Simulation summary

Q: What does DFT-r2SCAN give for RbB2PO6 in I41/acd?
A: The enthalpy of formation is -2.51 eV atom⁻¹.

Task: estimate the DFT-r2SCAN result for MoSBr in F-43m.
Answer: enthalpy of formation -0.92 eV atom⁻¹

Q: What does DFT-r2SCAN give for ordered CdSe0.5S0.5 in I-42d?
A: The average volume per atom is 27.1 Å³ per atom.

Q: What does DFT-r2SCAN give for MgTi4N4 in I4/m?
A: The G-modulus is 148 GPa and the modulus of elasticity is 361 GPa.

Q: What does r2SCAN+U give for Hf2MoO6 in P-1?
A: The r2SCAN+U BTE phonon MFP at 50% thermal conductivity accumulation at 300 K is 73.7 nm and the four-phonon contribution to the total scattering rate of heat-carrying phonons at 300 K (BTE, r2SCAN+U) is 2.3 %.

Q: What does DFT-PBEsol give for Fe3CoSi4 in P3?
A: The G-modulus is 141 GPa and the modulus of elasticity is 352 GPa.

Task: estimate the evGW0 from r2SCAN result for ZnGa2SnP4 in I-4.
Answer: evGW0 direct band gap 2.07 eV

Q: What does DFT-r2SCAN give for CsTlZrTe3 in P21/c?
A: The K0 is 14 GPa.

Q: What does r2SCAN, intrinsic part, bands filled at 300 K give for Ta6O in C2/c?
A: The σSH (r2SCAN) is -883 ħ/e S/cm and the unconventional spin Hall conductivity (r²SCAN, spin polarisation along the spin flow) is 401 ħ/e S/cm.

Q: What does DFT-PBEsol give for Y2InThN2 in P63/mmc?
A: The mass per unit volume is 7.86 g/cm^3, the energy relative to competing phases is 40 meV per atom and the D(EF) is 0.29 per eV per atom.

Task: estimate the r2SCAN, from the optical spectrum result for Hf2Mo2C3 in C2/m.
Answer: Drude plasma energy ħω_p 4.24 eV

Q: What does r2SCAN+rVV10 give for Pb3Se2S in P-3m1?
A: The mass per unit volume is 8.02 g/cm^3, the energy relative to competing phases is 3 meV per atom and the cohesive energy (E_coh) is 3.63 eV atom⁻¹.

Task: estimate the DFT-HSE06 result for BeCo2O4 in Fd-3m (temperature: 300).
Answer: κph at 300 K along the most thermally conductive direction, from the BTE at the HSE06 level 75.96 W m-1 K-1, mean phonon thermal conductivity κph at 300 K for isotopically pure material (Boltzmann transport, HSE06) 76.09 W m-1 K-1, relative contribution of four-phonon processes to the scattering of heat-carrying modes at 300 K, from the Boltzmann transport equation with HSE06 2.0 %, phonon mean free path at which the normalized cumulative κL reaches 0.5 (BTE with HSE06, T = 300 K) 109.8 nm, κph(300 K) along a from HSE06 Boltzmann transport calculations 75.96 W m-1 K-1 and lattice thermal conductivity along the b axis at 300 K from the Boltzmann transport equation with HSE06 75.96 W m-1 K-1

Task: estimate the DFT-r2SCAN result for YNiH3 in Cmcm.
Answer: average volume per atom 9.3 Å³ per atom

Task: estimate the strained cells' stresses (r2SCAN) result for MgGa2GeN4 in I-42m (temperature: 300, bands: hse06, carriers: holes, doping: 19).
Answer: longitudinal modulus M passed to AMSET 315 GPa

Task: estimate the r2SCAN+rVV10 result for NaPbSnSbO6 in R3.
Answer: enthalpy of formation -1.71 eV atom⁻¹

Task: estimate the DFT-r2SCAN result for the (221) surface of Mo2MnB2 in P4/mbm.
Answer: work function φ 4.45 eV

Q: What does DFT-r2SCAN give for the (131) surface of CaHf2N3 in C2/m?
A: The surface energy is 1.28 J/m².

Q: What does r2SCAN+D4 give for Y5ZrN4F4 in P2/m?
A: The average volume per atom is 13.7 Å³ per atom.

Task: estimate the r2SCAN+rVV10 result for Zn3Ge2Te5 in R3m.
Answer: mass per unit volume 5.86 g/cm^3, energy relative to competing phases 25 meV per atom and cohesive energy (E_coh) 2.87 eV atom⁻¹

Q: What does DFT-HSE06 give for α-MgH2 in P42/mnm?
A: The calculated bandgap is 4.85 eV.

Q: What does DFT-r2SCAN give for the PrRe2SiC(111) surface in Cmcm?
A: The surface energy is 2.16 J/m².

Task: estimate the G0W0@r2SCAN result for Al2Si4O10(O2) in P-1.
Answer: calculated G0W0+SOC direct band gap 8.10 eV and calculated minimum direct gap minus fundamental gap from G0W0 with spin-orbit coupling 0.01 eV

Q: What does DFT-r2SCAN give for AuBS2 in I-42d?
A: The net spin moment is 0.00 μ_B/atom.